Simulation summary

compound & space group & case & method & remark & result \\
\hline
orthorhombic MgNiSi & Pnma & (010) facet, 5.9 Å slab & r2SCAN+rVV10 & - & density of electronic states g(E) within roughly 0.2 eV on either side of the Fermi level 0.388 states/eV per atom \\
triclinic MoSi$_{3}$C$_{4}$ & P1 & - & DFT-HSE06 & - & density of electronic states g(E) within roughly 0.4 eV on either side of the Fermi level 0.162 states/eV per atom \\
spinel FeV$_{2}$O$_{4}$ & - & Ti dopant on a vanadium site (Ti$_\text{V}$), site fraction 1/8 & DFT-HSE06 & - & density of electronic states g(E) within roughly 0.4 eV on either side of the Fermi level 0.013 states/eV per atom; net μ$_{spin}$ per cell 1 Bohr magnetons; largest on-site spin moment 3.369 Bohr magnetons \\
tetragonal NiAg$_{2}$Cu$_{4}$ & I4mm & (100) facet, 6.9 Å slab & DFT-HSE06 & doubtful: it includes the strain energy of another functional's geometry & surface energy σ 1.28 J m-2 \\
triclinic W$_{2}$RuSe$_{4}$ & P-1 & P dopant on a Se site (P$_\text{Se}$) (site 3 of 4), site fraction 1/16 & DFT-HSE06 & - & calculated largest energy gap near the Fermi level 0.859 eV; calculated HOMO-LUMO gap 0.000 eV \\
trigonal Mn$_{4}$FeGe$_{3}$ & P-31m & neutral Mn self-interstitial (Mn$_\text{i}$), 32 atoms per supercell & DFT-r2SCAN & - & density of electronic states g(E) within roughly 0.4 eV on either side of the Fermi level 0.479 states/eV per atom; spin polarization near the Fermi level -17.55 %; net μ$_{spin}$ per cell 60.77 Bohr magnetons; largest on-site spin moment 3.535 Bohr magnetons \\
monoclinic ordered HfSe$_{1.25}$Te$_{0.75}$ & Pm & neutral Te self-interstitial (Te$_\text{i}$), 24 atoms per supercell & r2SCAN+D3(BJ) & - & greatest distance moved by any host atom 1.318 Å \\
CaMg5P4 & P-3m1 & - & DFT-PBEsol & - & B$_{0}$ 62 GPa \\
monoclinic InSbTe$_{2}$S & Cm & - & r2SCAN+D3(BJ)-ATM & doubtful: the cell and its end members may not have kept one structure & enthalpy of mixing ΔH$_{mix}$ from the P3m1 end members InSbS$_{3}$ and InSbTe$_{3}$ 35.19 meV atom⁻¹ \\
monoclinic Na$_{6}$Np$_{2}$O$_{7}$N & Cm & intermediate pair & DFT-PBEsol & - & net μ$_{spin}$ per cell 6 Bohr magnetons; largest on-site spin moment 1.591 Bohr magnetons \\
monoclinic Mo$_{3}$S$_{3}$SeTe$_{2}$ & Cm & nanosheet, 1L nanosheet & r2SCAN+D3(BJ) & - & formation energy -0.64 eV per atom \\
BaPdSbO6 & P312 & (11-20) surface, 7.9 Å film & mBEEF & - & density of electronic states g(E) within roughly 0.2 eV on either side of the Fermi level 0.834 states/eV per atom \\
monoclinic SnGe$_{2}$Si$_{3}$N$_{8}$ & Cc & - & DFT-r2SCAN & - & static relative permittivity 9.1 \\
Ge7S2Se2Te3 & Cm & Ga substituting for Ge (site 6 of 7), 1 in 28 & DFT-HSE06 & - & calculated largest energy gap near the Fermi level 0.266 eV; calculated HOMO-LUMO gap 0.000 eV \\
triclinic Co$_{7}$Al$_{12}$ & P-1 & Ga dopant on an Al site (Ga$_\text{Al}$) (site 4 of 6), site fraction 1/24 & DFT-r2SCAN & - & density of electronic states g(E) within roughly 0.4 eV on either side of the Fermi level 0.549 states/eV per atom \\
tetragonal CaPt$_{2}$GaSi & P4/nmm & - & DFT-PBEsol & - & density of electronic states g(E) within roughly 0.2 eV on either side of the Fermi level 0.555 states/eV per atom; elastic stiffness constant C$_{11}$ 150.2 GPa; elastic stiffness constant C$_{12}$ 91.00 GPa; elastic stiffness constant C$_{13}$ 124.6 GPa; elastic stiffness constant C$_{33}$ 191.4 GPa; elastic stiffness constant C$_{44}$ 49.57 GPa \\
monoclinic SrCa$_{2}$Zn$_{5}$Ga$_{4}$ & C2 & - & DFT-r2SCAN & - & cell volume per atom 19.3 Å^3/atom \\
rhombohedral CoPt$_{2}$Cu$_{2}$ & R-3m & - & DFT (LDA) & - & density of electronic states g(E) within roughly 0.2 eV on either side of the Fermi level 0.795 states/eV per atom; spin polarization near the Fermi level -52.87 %; largest on-site spin moment 1.782 Bohr magnetons \\
monoclinic Cd$_{2}$Zn$_{5}$S$_{7}$ & Cm & Sb dopant on a Cd site (Sb$_\text{Cd}$) (site 1 of 2), site fraction 1/4 & EV93 & - & net μ$_{spin}$ per cell 1.018 Bohr magnetons; largest on-site spin moment 0.303 Bohr magnetons \\
orthorhombic ordered Cs$_{0.5}$Na$_{0.5}$C & Pbcm & neutral H interstitial defect (H$_\text{i}$), 32 atoms per supercell & HSEsol & - & calculated largest energy gap near the Fermi level 3.652 eV; calculated HOMO-LUMO gap 0.318 eV; net μ$_{spin}$ per cell 1 Bohr magnetons; largest on-site spin moment 0.065 Bohr magnetons \\
monoclinic Ca$_{2}$Pd$_{2}$Au$_{3}$ & C2/m & - & vdW-DF3-opt1 & doubtful: it includes the strain energy of another functional's geometry & formation energy -0.67 eV per atom \\
tetragonal YNbO$_{4}$ & - & - & DFT-r2SCAN & - & formation energy -3.47 eV per atom \\
monoclinic InSbSe & Pm & - & HSE06+D3 & - & cell volume per atom 34.0 Å^3/atom \\
hexagonal Sc$_{2}$ZrO & P6$_{3}$/mmc & (11-20) facet, 7.9 Å slab & HISS & - & density of electronic states g(E) within roughly 0.2 eV on either side of the Fermi level 0.684 states/eV per atom \\